Computed values

formula & space group & system & functional & calculated lowest direct band-gap energy E_dir [eV] & measured \\
\hline
InAlN2 & P3m1 & +1% (0001) biaxial strain & GW (G0W0@PBE) & 1.815 & Al0.5In0.5N (alloy, wurtzite, P63mc): optical gap = 2.56 eV (film, sputtered on sapphire, degenerate n-type 10^20-10^21 cm-3, Burstein-Moss shifted) \\
ScGa2AlO6 & R3 & - & GW (G0W0@PBEsol) & 6.154 & - \\